Simulation summary

Compound, Space group, Case, Theory, Remark, Result
chalcopyrite CuTlSe₂, -, -, DFT (PBEsol), -, highest zone-centre vibration of the computed cell 203.3 cm⁻¹
LaCdSi, #194, -, PET-OMat-S (machine-learned potential), without LO-TO splitting, top optical phonon 289 cm⁻¹
Ti2NbSi2, P4/mbm, -3% uniaxial strain along [110], DFT (PBEsol), -, "density of states within about 0.2 eV of the Fermi level 0.470 states/eV per atom; energy relative to the unstrained cell 12.80 meV/atom; uniaxial stress, positive in tension -9.025 GPa"
Ga₂AlAs₃, #36, -, DFT (r2SCAN), -, mean electron mass 0.17 electron masses
Sn₅Ge₄Pb₃, #8, -, DFT (PBEsol), -, volume 32.0 Å³ per atom
V₄Se₃S₅, #8, -, rev-vdW-DF2, -, net moment 0.24 μB per atom
TiPtAl₂, #123, -, DFT (r2SCAN), -, bulk modulus 162 GPa
CdHg₂Zn₂Se₅, #160, "(0001) biaxial strain, ε = +3.6%", HISS+SOC, -, "calculated smallest direct gap 0.995 eV; energy relative to the unstrained cell 21.02 meV/atom; mean in-plane stress, positive in tension 3.476 GPa"